Computed values

1. sapphire (Al2O3), point defect N_i, in the lowest form on its migration path: r2SCAN (remark: depends on the cell's size; not checked against measurements) defect relaxation volume in charge state +3 at EF = E_VBM 11.6 Å3, trace of the relaxation volume tensor for q = +3, EF at the CBM 35.5 Å3
2. Al3Ni [Pnma], Ni on Al's site, site of multiplicity 4 and symmetry .m.: r2SCAN relaxation volume in a 128-site supercell -3.6 Å3, Bader charge of the Ni antisite atom -0.88 e